First-principles data

crystal & space group & functional & result & observed \\
\hline
SrPd$_{6}$Al$_{12}$ & R$\bar{3}$m & r2SCAN & partial DOS of Sr 4d states at E$_{F}$ per eV and Sr atom 0.13; partial DOS of Pd 4d states at E$_{F}$ per eV and Pd atom 0.083; partial DOS of Al 3p states at E$_{F}$ per eV and Al atom 0.18 & - \\
CoN2Se2 & C2/m & r2SCAN+rVV10 & hyperbolic bandwidth 0.20 eV; absorptive part ε$_{2}$ of the interband dielectric function averaged from 800 to 2500 nm 5.3 & - \\
CsCr(PO$_{4}$)$_{2}$ & C2/m & HSE06 & calculated energy gap 0.38 eV & - \\
La$_{2}$IrCu & Amm2 & r2SCAN & imaginary dielectric function ε$_{2}$ (interband only) at 3 eV 15; imaginary dielectric function ε$_{2}$ (interband only) at 5 eV 8.3 & - \\
Ba$_{2}$AuSi$_{3}$ & Fddd & r2SCAN & partial DOS of Ba 5d states at E$_{F}$ per eV and Ba atom 0.18; partial DOS of Au 5d states at E$_{F}$ per eV and Au atom 0.030; partial DOS of Si 3p states at E$_{F}$ per eV and Si atom 0.14 & - \\
LN & R3m & r2SCAN shifted to the HSE06 gap & n$_{⊥c}$ (λ = 589 nm) 2.16; n (E ∥ c, λ = 589 nm) 2.01 & LiNbO3 (R3c): refractive index 2.2 (at 1500 nm, in the basal plane), refractive index 2.15 (at 1500 nm, along c) \\
Y2Ir5B4 & Fmmm & r2SCAN & closest Ir–B contact distance 2.12 Å; closest Y–B contact distance 2.99 Å & - \\
Na2Mn2USe6 & C2/m & r2SCAN+rVV10 & g(E$_{F}$) 0.18 per eV per atom & - \\
NaBaFeH$_{6}$ & F$\bar{4}$3m & r2SCAN & Ba 5p orbital occupancy per atom 6.0; band center ε_5p − E$_{VBM}$ of occupied Ba states -12.34 eV; Fe 3d orbital occupancy per atom 6.9; band center ε_3d − E$_{VBM}$ of occupied Fe states -1.50 eV; H 1s orbital occupancy per atom 1.4; band center ε_1s − E$_{VBM}$ of occupied H states -3.03 eV & - \\
Sc$_{2}$FeAgC & P4/mmm & r2SCAN & ε$_{1}$ at 633 nm 4.0; imaginary dielectric function ε$_{2}$(633 nm) 14 & - \\
Cr$_{3}$V(PO$_{4}$)$_{6}$ & P1 & r2SCAN+U & average volume per atom 12.3 Å³/atom & - \\
Sr2IrIn3 & P63/mmc & r2SCAN & Ir 5d orbital occupancy per atom 8.3; centre of gravity of the occupied Ir 5d states with respect to the Fermi energy -1.90 eV; In 5s orbital occupancy per atom 1.2; centre of gravity of the occupied In 5s states with respect to the Fermi energy -5.59 eV; In 5p orbital occupancy per atom 2.5; centre of gravity of the occupied In 5p states with respect to the Fermi energy -2.48 eV & - \\
Zr2Rh & I4/mcm & r2SCAN & average volume of zirconium atoms by Bader partitioning 18.0 Å³; average volume of rhodium atoms by Bader partitioning 23.6 Å³ & - \\
Ca$_{2}$NiPtO$_{6}$ & C2/m & HSE06 & magnitude of the largest Ni magnetic moment within atomic spheres 1.58 μB; magnitude of the largest Pt magnetic moment within atomic spheres 0.55 μB; magnitude of the largest O magnetic moment within atomic spheres 0.15 μB & - \\
LaRhCu & Imma & r2SCAN & absorptive part ε$_{2}$ of the interband dielectric function averaged from 800 to 2500 nm 41 & - \\
Sc$_{2}$CoZn & Cmcm & r2SCAN & Sc local moment -0.22 μB; Co local moment 1.48 μB & - \\